* MoSTe [P-6m2], neutral S vacancy, 54-atom cell, from the pure elements: rVV10 defect formation energy 3.48 eV
* ThPtAl [P31m], neutral vacant Th site (VTh), 54-atom cell, μi = μi(pure element): HSE06 (remark: doubtful: it includes the strain energy of another functional's geometry) defect formation energy 3.88 eV
* ScInAlN3 [P3m1], neutral antisite Sc on the In sublattice (ScIn) (site 1 of 2), 36-atom cell, μi = μi(pure element): LDA (remark: doubtful: it includes the strain energy of another functional's geometry) defect formation energy -3.66 eV
* Ag7Cu [I4/mmm], neutral O at an interstitial site (O_i), 32-atom cell, Ag-rich growth conditions: PBEsol (remark: doubtful) defect formation energy 0.26 eV
* BaMg2MnSe4 [Cmcm], neutral Mg vacancy, 32-atom cell, from the pure elements: PBEsol (remark: doubtful: it relaxed to a cell whose proportions differ from the given one's by over 8%) defect formation energy 3.26 eV
* Pd6SnSb2 [P-62m], neutral vacant Pd site (VPd) (12-fold site), 27-atom cell, μi = μi(pure element): HSE06 (remark: doubtful: it includes the strain energy of another functional's geometry) defect formation energy 1.30 eV
* thallium(I) bromide [Cmcm], neutral vacant Tl site (VTl), 24-atom cell, Br-rich growth conditions: vdW-DF-cx defect formation energy -0.04 eV
* CaAg2SnS4 [I-42m], neutral vacant Ag site (VAg), 32-atom cell, μi = μi(pure element): r2SCAN+D3(BJ) defect formation energy 1.23 eV